Computed values

| Crystal | Symmetry | System | Theory | Total magnetic moment change ΔM upon vacancy formation [Bohr magnetons] |
|---|---|---|---|---|
| Li2TaNbO6 | R3 | neutral Ta vacancy | r²SCAN | 1 |
| LiMn2(PO4)2·2H2O | P1 | neutral O vacancy | r²SCAN+U | 0.00 |
| CsB4CN3 | P63/mmc | neutral N vacancy | r²SCAN | 0.99 |
| Mn7Ni8Al5 | P4/mmm | neutral Mn vacancy | r²SCAN | 4.6 |